Within HSE, W on Hf's site in HfZrO4 [Pc] (an ordered alloy, in its lowest form at each charge) (remark: not checked against measurements) is found to have a shift of the defect formation energy on -1.5% hydrostatic volume change, q = +2, Fermi level pinned at the valence band maximum of -86 meV, a shift of the defect formation energy on +1.5% hydrostatic volume change, q = +2, Fermi level pinned at the valence band maximum of 55 meV, a strain-induced shift in formation energy under -2% in-plane biaxial strain on (001), q = +2, E_F = E_VBM of -140 meV, a strain-induced shift in formation energy for charge state q = +2 with E_F at the valence band maximum, uniaxial stress along [100], ε = -1% of 42 meV and a strain-induced shift in formation energy for charge state q = +2 with E_F at the valence band maximum, uniaxial stress along [100], ε = +1% of -55 meV.

Within HSE, B on C's site next to interstitial O in 4H-SiC [P63mc] (in its lowest form at each charge) (remark: not checked against measurements) is found to have a shift of the defect formation energy on -1.5% hydrostatic volume change, q = +1, Fermi level pinned at the valence band maximum of 268 meV, a shift of the defect formation energy on +1.5% hydrostatic volume change, q = +1, Fermi level pinned at the valence band maximum of -261 meV, a strain-induced shift in formation energy under -2% in-plane biaxial strain on (001), q = +1, E_F = E_VBM of 826 meV, a strain-induced shift in formation energy under +2% in-plane biaxial strain on (001), q = +1, E_F = E_VBM of -669 meV, a change in defect formation energy at -1% strain under uniaxial stress along [100] for charge state +1, most favorable orientation, Fermi level at the VBM of 177 meV and a change in defect formation energy at +1% strain under uniaxial stress along [100] for charge state +1, most favorable orientation, Fermi level at the VBM of -138 meV.

Titanium incorporated on the aluminum sublattice in θ-copper dialuminide [I4/mcm] was studied in GGA-PBEsol (remark: not checked against measurements), where its formation energy change ΔE_form for a -1.5% hydrostatic change in cell volume equals -6 meV, its formation energy change ΔE_form for a +1.5% hydrostatic change in cell volume equals 8 meV, its E_f(ε) − E_f(0) for biaxial strain ε = -2% in the (001) plane equals -13 meV, its E_f(ε) − E_f(0) for biaxial strain ε = +2% in the (001) plane equals 11 meV, its change in defect formation energy at -1% strain under uniaxial stress along [100] equals -6 meV and its change in defect formation energy at +1% strain under uniaxial stress along [100] equals 2 meV.

Ag on Ni's site in MnP-type NiSi [Pnma] was studied in GGA-PBEsol (remark: not checked against measurements), where its formation energy change ΔE_form for a -1.5% hydrostatic change in cell volume equals 152 meV, its formation energy change ΔE_form for a +1.5% hydrostatic change in cell volume equals -147 meV, its E_f(ε) − E_f(0) for biaxial strain ε = -2% in the (001) plane equals 246 meV, its E_f(ε) − E_f(0) for biaxial strain ε = +2% in the (001) plane equals -224 meV, its change in defect formation energy at -1% strain under uniaxial stress along [100] equals 37 meV and its change in defect formation energy at +1% strain under uniaxial stress along [100] equals -36 meV.

A vacancy of Sn next to interstitial H in rutile SnO2 [P42/mnm] (in its lowest form at each charge) was studied in HSE (remark: not checked against measurements), where its shift of the defect formation energy on -1.5% hydrostatic volume change, q = -3, Fermi level pinned at the valence band maximum equals 148 meV, its shift of the defect formation energy on +1.5% hydrostatic volume change, q = -3, Fermi level pinned at the valence band maximum equals -173 meV, its strain-induced shift in formation energy under -2% in-plane biaxial strain on (001), q = -3, E_F = E_VBM equals 303 meV, its strain-induced shift in formation energy under +2% in-plane biaxial strain on (001), q = -3, E_F = E_VBM equals -410 meV, its change in defect formation energy at -1% strain under uniaxial stress along [100] for charge state -3, most favorable orientation, Fermi level at the VBM equals 42 meV and its change in defect formation energy at +1% strain under uniaxial stress along [100] for charge state -3, most favorable orientation, Fermi level at the VBM equals -35 meV.

Within HSE, the boron-hydrogen pair (B_Si–H_i) in β-silicon nitride (lowest-energy structure taken separately for each charge) (remark: not checked against measurements) is found to have a ΔE_f (q = 0) at a hydrostatic volume change ΔV/V_0 = -1.5% of -44 meV, a ΔE_f (q = 0) at a hydrostatic volume change ΔV/V_0 = +1.5% of 29 meV, a strain-induced shift in formation energy for the lowest-energy defect orientation, uniaxial stress along [100], -1% strain, q = 0 of -44 meV and a strain-induced shift in formation energy for the lowest-energy defect orientation, uniaxial stress along [100], +1% strain, q = 0 of -64 meV.

Technetium incorporated on the hafnium sublattice in monoclinic hafnium oxide (lowest-energy structure taken separately for each charge) was studied in HSE (remark: the supercell may bias an open shell's anisotropy; not checked against measurements), where its ΔE_f (q = 0) at a hydrostatic volume change ΔV/V_0 = -1.5% equals -25 meV, its ΔE_f (q = 0) at a hydrostatic volume change ΔV/V_0 = +1.5% equals 31 meV, its change in defect formation energy at -2% biaxial strain in the (001) plane for charge state 0 equals -183 meV, its change in defect formation energy at +2% biaxial strain in the (001) plane for charge state 0 equals 149 meV, its formation energy relative to the unstrained crystal at -1% strain under [100] uniaxial stress, defect charge 0 equals -2 meV and its formation energy relative to the unstrained crystal at +1% strain under [100] uniaxial stress, defect charge 0 equals 4 meV.

Within HSE, a vacancy of O next to a vacancy of O in α-quartz SiO2 [P3221] (in its lowest form at each charge) (remark: the supercell may bias an open shell's anisotropy; not checked against measurements) is found to have a shift of the defect formation energy on -1.5% hydrostatic volume change, q = -1, Fermi level pinned at the valence band maximum of -37 meV, a shift of the defect formation energy on +1.5% hydrostatic volume change, q = -1, Fermi level pinned at the valence band maximum of 35 meV, a strain-induced shift in formation energy under -2% in-plane biaxial strain on (001), q = -1, E_F = E_VBM of -127 meV, a strain-induced shift in formation energy under +2% in-plane biaxial strain on (001), q = -1, E_F = E_VBM of 109 meV, a change in defect formation energy at -1% strain under uniaxial stress along [100] for charge state -1, most favorable orientation, Fermi level at the VBM of -34 meV and a change in defect formation energy at +1% strain under uniaxial stress along [100] for charge state -1, most favorable orientation, Fermi level at the VBM of 13 meV.

Sn on Ga's site next to a vacancy of O in InGaZnO4 [P2/m] (with its cations ordered, in its lowest form at each charge) was studied in HSE (remark: not checked against measurements), where its shift of the defect formation energy on -1.5% hydrostatic volume change, q = +1, Fermi level pinned at the valence band maximum equals 71 meV, its shift of the defect formation energy on +1.5% hydrostatic volume change, q = +1, Fermi level pinned at the valence band maximum equals -78 meV, its strain-induced shift in formation energy under -2% in-plane biaxial strain on (001), q = +1, E_F = E_VBM equals -253 meV, its strain-induced shift in formation energy under +2% in-plane biaxial strain on (001), q = +1, E_F = E_VBM equals 203 meV, its strain-induced shift in formation energy for charge state q = +1 with E_F at the valence band maximum, uniaxial stress along [100], ε = -1% equals -35 meV and its strain-induced shift in formation energy for charge state q = +1 with E_F at the valence band maximum, uniaxial stress along [100], ε = +1% equals 32 meV.

Within GGA-PBEsol, substitutional rhodium in ruthenium (remark: this method missed its lab check) is found to have a formation energy change ΔE_form for a -1.5% hydrostatic change in cell volume of 3 meV, a formation energy change ΔE_form for a +1.5% hydrostatic change in cell volume of -4 meV, an E_f(ε) − E_f(0) for biaxial strain ε = -2% in the (001) plane of -4 meV, an E_f(ε) − E_f(0) for biaxial strain ε = +2% in the (001) plane of -4 meV, a change in defect formation energy at -1% strain under uniaxial stress along [100] of 0 meV and a change in defect formation energy at +1% strain under uniaxial stress along [100] of 0 meV.

F on O's site next to interstitial H in MgO [Fm-3m] (in its lowest form at each charge) was studied in HSE (remark: not checked against measurements), where its ΔE_f (q = 0) at a hydrostatic volume change ΔV/V_0 = -1.5% equals 176 meV, its ΔE_f (q = 0) at a hydrostatic volume change ΔV/V_0 = +1.5% equals -173 meV, its strain-induced change in formation energy of the defect in charge state 0, most favourable orientation, (001) biaxial strain of -2% equals 272 meV, its strain-induced change in formation energy of the defect in charge state 0, most favourable orientation, (001) biaxial strain of +2% equals -352 meV, its strain-induced shift in formation energy for the lowest-energy defect orientation, uniaxial stress along [110], -1% strain, q = 0 equals 39 meV and its strain-induced shift in formation energy for the lowest-energy defect orientation, uniaxial stress along [110], +1% strain, q = 0 equals -114 meV.

Copper incorporated on the lanthanum sublattice in A-type lanthanum oxide (lowest-energy structure taken separately for each charge) was studied in HSE (remark: not checked against measurements), where its ΔE_f (q = 0) at a hydrostatic volume change ΔV/V_0 = -1.5% equals -52 meV, its ΔE_f (q = 0) at a hydrostatic volume change ΔV/V_0 = +1.5% equals 32 meV, its change in defect formation energy at -2% biaxial strain in the (001) plane for charge state 0 equals 35 meV, its change in defect formation energy at +2% biaxial strain in the (001) plane for charge state 0 equals -147 meV, its strain-induced shift in formation energy for the lowest-energy defect orientation, uniaxial stress along [100], -1% strain, q = 0 equals -14 meV and its strain-induced shift in formation energy for the lowest-energy defect orientation, uniaxial stress along [100], +1% strain, q = 0 equals -41 meV.

The vacancy-hydrogen pair (v_As–H_i) in CuAu-type InGaAs2 (ordered phase of the alloy, minimum-energy defect configuration at each q) was studied in HSE (remark: not checked against measurements), where its ΔE_f (q = 0) at a hydrostatic volume change ΔV/V_0 = -1.5% equals -62 meV, its ΔE_f (q = 0) at a hydrostatic volume change ΔV/V_0 = +1.5% equals 49 meV, its change in defect formation energy at -2% biaxial strain in the (001) plane for charge state 0 equals -252 meV, its change in defect formation energy at +2% biaxial strain in the (001) plane for charge state 0 equals 161 meV, its change in defect formation energy at -1% strain under uniaxial stress along [100] of the tetragonal cell for charge state 0, most favorable orientation equals -134 meV and its change in defect formation energy at +1% strain under uniaxial stress along [100] of the tetragonal cell for charge state 0, most favorable orientation equals -40 meV.

Within HSE, a missing arsenic atom in gallium arsenide (lowest-energy structure taken separately for each charge) is found to have a shift of the defect formation energy on -1.5% hydrostatic volume change, q = -1, Fermi level pinned at the valence band maximum of -184 meV, a shift of the defect formation energy on +1.5% hydrostatic volume change, q = -1, Fermi level pinned at the valence band maximum of 163 meV, a formation energy shift for q = -1 at E_F = E_V under -2% in-plane biaxial strain on (001), energetically preferred orientation of -774 meV, a formation energy shift for q = -1 at E_F = E_V under +2% in-plane biaxial strain on (001), energetically preferred orientation of -76 meV, a change in defect formation energy at -1% strain under uniaxial stress along [110] for charge state -1, most favorable orientation, Fermi level at the VBM of -219 meV and a change in defect formation energy at +1% strain under uniaxial stress along [110] for charge state -1, most favorable orientation, Fermi level at the VBM of -18 meV.

A fluorine interstitial defect in zinc-blende SiGe (ordered phase of the alloy, minimum-energy defect configuration at each q) was studied in HSE (remark: the same atoms are lower as another defect; not checked against measurements), where its shift of the defect formation energy on -1.5% hydrostatic volume change, q = +1, Fermi level pinned at the valence band maximum equals 132 meV, its shift of the defect formation energy on +1.5% hydrostatic volume change, q = +1, Fermi level pinned at the valence band maximum equals -127 meV, its formation energy shift for q = +1 at E_F = E_V under -2% in-plane biaxial strain on (001), energetically preferred orientation equals 315 meV, its formation energy shift for q = +1 at E_F = E_V under +2% in-plane biaxial strain on (001), energetically preferred orientation equals -51 meV, its change in defect formation energy at -1% strain under uniaxial stress along [110] for charge state +1, most favorable orientation, Fermi level at the VBM equals 80 meV and its change in defect formation energy at +1% strain under uniaxial stress along [110] for charge state +1, most favorable orientation, Fermi level at the VBM equals -57 meV.

The lithium-fluorine pair (Li_Ga–F_i) in gallium nitride (lowest-energy structure taken separately for each charge) was studied in HSE (remark: not checked against measurements), where its shift of the defect formation energy on -1.5% hydrostatic volume change, q = -2, Fermi level pinned at the valence band maximum equals 196 meV, its shift of the defect formation energy on +1.5% hydrostatic volume change, q = -2, Fermi level pinned at the valence band maximum equals -198 meV, its strain-induced shift in formation energy under -2% in-plane biaxial strain on (001), q = -2, E_F = E_VBM equals 142 meV, its strain-induced shift in formation energy under +2% in-plane biaxial strain on (001), q = -2, E_F = E_VBM equals -515 meV, its change in defect formation energy at -1% strain under uniaxial stress along [100] for charge state -2, most favorable orientation, Fermi level at the VBM equals -52 meV and its change in defect formation energy at +1% strain under uniaxial stress along [100] for charge state -2, most favorable orientation, Fermi level at the VBM equals -123 meV.

Within HSE, interstitial H in cubic Sc2O3 [Ia-3] (in its lowest form at each charge) (remark: not checked against measurements) is found to have a shift of the defect formation energy on -1.5% hydrostatic volume change, q = +1, Fermi level pinned at the valence band maximum of 44 meV, a shift of the defect formation energy on +1.5% hydrostatic volume change, q = +1, Fermi level pinned at the valence band maximum of -44 meV, a formation energy shift for q = +1 at E_F = E_V under -2% in-plane biaxial strain on (001), energetically preferred orientation of 54 meV, a formation energy shift for q = +1 at E_F = E_V under +2% in-plane biaxial strain on (001), energetically preferred orientation of -9 meV, a change in defect formation energy at -1% strain under uniaxial stress along [110] for charge state +1, most favorable orientation, Fermi level at the VBM of 4 meV and a change in defect formation energy at +1% strain under uniaxial stress along [110] for charge state +1, most favorable orientation, Fermi level at the VBM of -11 meV.

Al on Si's site next to Al on Si's site in diamond cubic Si [Fd-3m] (in its lowest form at each charge) was studied in HSE, where its shift of the defect formation energy on -1.5% hydrostatic volume change, q = -1, Fermi level pinned at the valence band maximum equals 103 meV, its shift of the defect formation energy on +1.5% hydrostatic volume change, q = -1, Fermi level pinned at the valence band maximum equals -103 meV, its formation energy shift for q = -1 at E_F = E_V under -2% in-plane biaxial strain on (001), energetically preferred orientation equals 46 meV, its formation energy shift for q = -1 at E_F = E_V under +2% in-plane biaxial strain on (001), energetically preferred orientation equals -364 meV, its change in defect formation energy at -1% strain under uniaxial stress along [110] for charge state -1, most favorable orientation, Fermi level at the VBM equals -66 meV and its change in defect formation energy at +1% strain under uniaxial stress along [110] for charge state -1, most favorable orientation, Fermi level at the VBM equals -106 meV.

Within HSE, nitrogen incorporated on the phosphorus sublattice in indium phosphide (lowest-energy structure taken separately for each charge) is found to have a ΔE_f (q = 0) at a hydrostatic volume change ΔV/V_0 = -1.5% of -170 meV, a ΔE_f (q = 0) at a hydrostatic volume change ΔV/V_0 = +1.5% of 163 meV, a change in defect formation energy at -2% biaxial strain in the (001) plane for charge state 0 of -214 meV, a change in defect formation energy at +2% biaxial strain in the (001) plane for charge state 0 of 198 meV, a formation energy relative to the unstrained crystal at -1% strain under [110] uniaxial stress, defect charge 0 of -52 meV and a formation energy relative to the unstrained crystal at +1% strain under [110] uniaxial stress, defect charge 0 of 50 meV.

Within GGA-PBEsol, Zn on Ni's site in B2 NiAl [Pm-3m] (remark: not checked against measurements) is found to have a formation energy change ΔE_form for a -1.5% hydrostatic change in cell volume of 77 meV, a formation energy change ΔE_form for a +1.5% hydrostatic change in cell volume of -76 meV, an E_f(ε) − E_f(0) for biaxial strain ε = -2% in the (001) plane of 67 meV, an E_f(ε) − E_f(0) for biaxial strain ε = +2% in the (001) plane of -76 meV, a change in defect formation energy at -1% strain under uniaxial stress along [100] of 9 meV and a change in defect formation energy at +1% strain under uniaxial stress along [100] of -12 meV.

Within HSE, carbon incorporated on the boron sublattice in boron nitride [F-43m] (lowest-energy structure taken separately for each charge) (remark: not checked against measurements) is found to have a shift of the defect formation energy on -1.5% hydrostatic volume change, q = -1, Fermi level pinned at the valence band maximum of 130 meV, a shift of the defect formation energy on +1.5% hydrostatic volume change, q = -1, Fermi level pinned at the valence band maximum of -133 meV, a formation energy shift for q = -1 at E_F = E_V under -2% in-plane biaxial strain on (001), energetically preferred orientation of 32 meV, a formation energy shift for q = -1 at E_F = E_V under +2% in-plane biaxial strain on (001), energetically preferred orientation of -530 meV, a change in defect formation energy at -1% strain under uniaxial stress along [110] for charge state -1, most favorable orientation, Fermi level at the VBM of -87 meV and a change in defect formation energy at +1% strain under uniaxial stress along [110] for charge state -1, most favorable orientation, Fermi level at the VBM of -181 meV.

Substitutional arsenic in diamond (carbon) (lowest-energy structure taken separately for each charge) was studied in HSE, where its ΔE_f (q = 0) at a hydrostatic volume change ΔV/V_0 = -1.5% equals 516 meV, its ΔE_f (q = 0) at a hydrostatic volume change ΔV/V_0 = +1.5% equals -504 meV, its strain-induced change in formation energy of the defect in charge state 0, most favourable orientation, (001) biaxial strain of -2% equals 1081 meV, its strain-induced change in formation energy of the defect in charge state 0, most favourable orientation, (001) biaxial strain of +2% equals -1466 meV, its strain-induced shift in formation energy for the lowest-energy defect orientation, uniaxial stress along [110], -1% strain, q = 0 equals 248 meV and its strain-induced shift in formation energy for the lowest-energy defect orientation, uniaxial stress along [110], +1% strain, q = 0 equals -433 meV.

Within GGA-PBEsol, substitutional silicon in silver (remark: this method missed its lab check) is found to have a formation energy change ΔE_form for a -1.5% hydrostatic change in cell volume of -22 meV, a formation energy change ΔE_form for a +1.5% hydrostatic change in cell volume of 21 meV, an E_f(ε) − E_f(0) for biaxial strain ε = -2% in the (111) plane of -40 meV, an E_f(ε) − E_f(0) for biaxial strain ε = +2% in the (111) plane of 36 meV, a change in defect formation energy at -1% strain under uniaxial stress along [100] of -4 meV and a change in defect formation energy at +1% strain under uniaxial stress along [100] of 0 meV.

Within HSE, F on O's site next to N on O's site in cubic Y2O3 [Ia-3] (in its lowest form at each charge) (remark: not checked against measurements) is found to have a ΔE_f (q = 0) at a hydrostatic volume change ΔV/V_0 = -1.5% of 55 meV, a ΔE_f (q = 0) at a hydrostatic volume change ΔV/V_0 = +1.5% of -56 meV, a strain-induced change in formation energy of the defect in charge state 0, most favourable orientation, (001) biaxial strain of -2% of 62 meV, a strain-induced change in formation energy of the defect in charge state 0, most favourable orientation, (001) biaxial strain of +2% of -86 meV, a strain-induced shift in formation energy for the lowest-energy defect orientation, uniaxial stress along [110], -1% strain, q = 0 of -1 meV and a strain-induced shift in formation energy for the lowest-energy defect orientation, uniaxial stress along [110], +1% strain, q = 0 of -31 meV.

Within HSE, C on O's site next to a vacancy of O in α-Al2O3 [R-3c] (in its lowest form at each charge) (remark: not checked against measurements) is found to have a shift of the defect formation energy on -1.5% hydrostatic volume change, q = +2, Fermi level pinned at the valence band maximum of 102 meV, a shift of the defect formation energy on +1.5% hydrostatic volume change, q = +2, Fermi level pinned at the valence band maximum of -111 meV, a strain-induced shift in formation energy under -2% in-plane biaxial strain on (001), q = +2, E_F = E_VBM of 495 meV, a strain-induced shift in formation energy under +2% in-plane biaxial strain on (001), q = +2, E_F = E_VBM of -145 meV, a change in defect formation energy at -1% strain under uniaxial stress along [100] for charge state +2, most favorable orientation, Fermi level at the VBM of 42 meV and a change in defect formation energy at +1% strain under uniaxial stress along [100] for charge state +2, most favorable orientation, Fermi level at the VBM of -85 meV.

A vacancy of Al next to interstitial H in wurtzite AlN [P63mc] (in its lowest form at each charge) was studied in HSE (remark: not checked against measurements), where its shift of the defect formation energy on -1.5% hydrostatic volume change, q = -2, Fermi level pinned at the valence band maximum equals 82 meV, its shift of the defect formation energy on +1.5% hydrostatic volume change, q = -2, Fermi level pinned at the valence band maximum equals -96 meV, its strain-induced shift in formation energy under -2% in-plane biaxial strain on (001), q = -2, E_F = E_VBM equals 522 meV, its strain-induced shift in formation energy under +2% in-plane biaxial strain on (001), q = -2, E_F = E_VBM equals -683 meV, its change in defect formation energy at -1% strain under uniaxial stress along [100] for charge state -2, most favorable orientation, Fermi level at the VBM equals 105 meV and its change in defect formation energy at +1% strain under uniaxial stress along [100] for charge state -2, most favorable orientation, Fermi level at the VBM equals -127 meV.

Within HSE, copper incorporated on the germanium sublattice in rutile germanium dioxide (lowest-energy structure taken separately for each charge) (remark: the supercell may bias an open shell's anisotropy; not checked against measurements) is found to have a shift of the defect formation energy on -1.5% hydrostatic volume change, q = -1, Fermi level pinned at the valence band maximum of 52 meV, a shift of the defect formation energy on +1.5% hydrostatic volume change, q = -1, Fermi level pinned at the valence band maximum of -52 meV, a strain-induced shift in formation energy under -2% in-plane biaxial strain on (001), q = -1, E_F = E_VBM of 86 meV, a strain-induced shift in formation energy under +2% in-plane biaxial strain on (001), q = -1, E_F = E_VBM of -52 meV, a strain-induced shift in formation energy for charge state q = -1 with E_F at the valence band maximum, uniaxial stress along [100], ε = -1% of 15 meV and a strain-induced shift in formation energy for charge state q = -1 with E_F at the valence band maximum, uniaxial stress along [100], ε = +1% of -4 meV.

Within GGA-PBEsol, Ir on Al's site in Al [Fm-3m] (remark: this method missed its lab check) is found to have a formation energy change ΔE_form for a -1.5% hydrostatic change in cell volume of -76 meV, a formation energy change ΔE_form for a +1.5% hydrostatic change in cell volume of 78 meV, an E_f(ε) − E_f(0) for biaxial strain ε = -2% in the (111) plane of -94 meV, an E_f(ε) − E_f(0) for biaxial strain ε = +2% in the (111) plane of 116 meV, a change in defect formation energy at -1% strain under uniaxial stress along [100] of -10 meV and a change in defect formation energy at +1% strain under uniaxial stress along [100] of 22 meV.

Germanium incorporated on the phosphorus sublattice in gallium phosphide (lowest-energy structure taken separately for each charge) was studied in HSE (remark: not checked against measurements), where its ΔE_f (q = 0) at a hydrostatic volume change ΔV/V_0 = -1.5% equals 56 meV, its ΔE_f (q = 0) at a hydrostatic volume change ΔV/V_0 = +1.5% equals -56 meV, its strain-induced change in formation energy of the defect in charge state 0, most favourable orientation, (001) biaxial strain of -2% equals 16 meV, its strain-induced change in formation energy of the defect in charge state 0, most favourable orientation, (001) biaxial strain of +2% equals -142 meV, its strain-induced shift in formation energy for the lowest-energy defect orientation, uniaxial stress along [110], -1% strain, q = 0 equals -20 meV and its strain-induced shift in formation energy for the lowest-energy defect orientation, uniaxial stress along [110], +1% strain, q = 0 equals -40 meV.

Within GGA-PBEsol, P on Al's site in B2 RuAl [Pm-3m] (remark: not checked against measurements) is found to have a formation energy change ΔE_form for a -1.5% hydrostatic change in cell volume of -65 meV, a formation energy change ΔE_form for a +1.5% hydrostatic change in cell volume of 63 meV, an E_f(ε) − E_f(0) for biaxial strain ε = -2% in the (001) plane of -73 meV, an E_f(ε) − E_f(0) for biaxial strain ε = +2% in the (001) plane of 107 meV, a change in defect formation energy at -1% strain under uniaxial stress along [100] of -13 meV and a change in defect formation energy at +1% strain under uniaxial stress along [100] of 17 meV.

Within HSE, Ag on Ga's site in beta-Ga2O3 [C2/m] (in its lowest form at each charge) (remark: the supercell may bias an open shell's anisotropy; not checked against measurements) is found to have a ΔE_f (q = 0) at a hydrostatic volume change ΔV/V_0 = -1.5% of 119 meV, a ΔE_f (q = 0) at a hydrostatic volume change ΔV/V_0 = +1.5% of -118 meV, a change in defect formation energy at -2% biaxial strain in the (001) plane for charge state 0 of 226 meV, a change in defect formation energy at +2% biaxial strain in the (001) plane for charge state 0 of -246 meV, a formation energy relative to the unstrained crystal at -1% strain under [100] uniaxial stress, defect charge 0 of 23 meV and a formation energy relative to the unstrained crystal at +1% strain under [100] uniaxial stress, defect charge 0 of -23 meV.

Ruthenium incorporated on the scandium sublattice in L12 scandium trialuminide was studied in GGA-PBEsol (remark: not checked against measurements), where its formation energy change ΔE_form for a -1.5% hydrostatic change in cell volume equals -57 meV, its formation energy change ΔE_form for a +1.5% hydrostatic change in cell volume equals 52 meV, its E_f(ε) − E_f(0) for biaxial strain ε = -2% in the (001) plane, most favorable orientation equals -215 meV, its E_f(ε) − E_f(0) for biaxial strain ε = +2% in the (001) plane, most favorable orientation equals 22 meV, its E_form(ε = -1%) − E_form(ε = 0), uniaxial σ ∥ [100], lowest-energy orientation equals -43 meV and its E_form(ε = +1%) − E_form(ε = 0), uniaxial σ ∥ [100], lowest-energy orientation equals -14 meV.